[r2SCAN meta-GGA] a-InGaZnO4 (cooling rate 3 K/ps), O atom (bonded to 2 Ga and 1 Zn; 3.21 Å from the defect) at an O vacancy holding one H (charge +1; as H on metal; the missing O was bonded to 1 Ga and 2 Zn; nearest metals Ga at 1.5 Å, Zn at 2.0 Å, Zn at 2.6 Å, Ga at 2.9 Å and Ga at 2.9 Å) (remark: not checked against measurements; a learned potential made the glass; includes a lasting rearrangement of the glass; without the cell's charged background, about 0.2 eV higher per unit of positive charge; with the core hole its sign may differ): initial-state O 1s binding-energy shift (relative to its element's mean in the defect-free film) = 0.20 eV, initial-state O 1s binding-energy shift (relative to the same atom without the defect) = -0.18 eV